{"formula": "hydroxylated m-HfO2(-111) surface with terminal OH, bridging OH and H2O coverages of 2.3, 2.3 and 2.3 nm⁻²", "case": "C atom (bonded to 3 H and Si; one of 3 alike) of intact adsorbed SiMe3Cl, coverage 0.76 per nm²", "xc": "r2SCAN ΔSCF on r2SCAN+rVV10 geometries", "remark": "its lab check passed, but had no case like this", "C 1s BE (vs. E_vac of the adsorbate-free surface, one-point calibration to experiment) [eV]": 289.73}
{"formula": "amorphous phase of In-Ga-Zn-O with 1:3:6 cation stoichiometry", "case": "O atom (of a hydroxyl; neighbours Ga at 1.87 Å (which has 5 O), Zn at 2.05 Å (4 O); H at 1.022 Å; 1.02 Å from the defect) at interstitial H (charge +1; as a hydroxyl; nearest metals Ga at 2.4 Å, Ga at 2.5 Å, Zn at 2.6 Å, Zn at 2.7 Å and Ga at 2.9 Å), 1 eV broadening, energy scale calibrated to ZnO's measured peak", "xc": "r2SCAN with half a core hole", "remark": "such values missed their lab check; a learned potential made the glass", "O K-edge absorption onset at a cross section of 0.25 Mb [eV]": 533.27, "normalized first moment of the O K-edge XAS spectrum over 528–548 eV [eV]": 540.51, "energy position of peak 1 of 3 in the O K-edge X-ray absorption near-edge structure [eV]": 534.9, "absorption peak position E_peak at the O K edge (peak 2 of 3) [eV]": 536.8, "hν at O K-edge XAS peak 3 of 3 [eV]": 541.8}
{"formula": "clean Si(001)-(2×1) under +1.5% biaxial strain", "case": "reaction SiH2Cl2(g) → SiHCl2* + H* (dissociative adsorption) at the two atoms of one dimer (bare Si and bare Si), 2.44 nm² cell", "xc": "rev-vdW-DF2//r2SCAN+rVV10", "remark": "not checked against measurements", "pre-reaction adsorption energy, negative when bound [eV]": -0.50}
{"formula": "hydroxylated α-Al2O3(0001) surface with 15.3 bridging OH groups per nm²", "case": "band of the C-O stretch of CO bonded to Ru (the higher in wavenumber of 2 such; one mode per cell) at the reacting site after the step Ru(chd)(CO)3 → Ru(chd)(CO)2* + CO (chd = 1,3-cyclohexadiene), 1.4 nm² cell", "xc": "PBEsol", "remark": "such values missed their lab check in r2SCAN+rVV10; the product may have lower forms", "ν̃_harm [cm⁻¹]": 1985}